We ran hybrid DFT (HSE06) on F on O's site in amorphous Ga2O3 (at an O site originally bonded to Ga at 1.86 Å, Ga at 1.89 Å, Ga at 1.96 Å) (remark: a learned potential made the glass; not checked against measurements; one site in one model) and found that its Fermi level, counted upwards from the conduction band minimum, at which the ion takes two electrons and parts into a neutral O vacancy and a distant ion (charge +1) is 0.06 eV.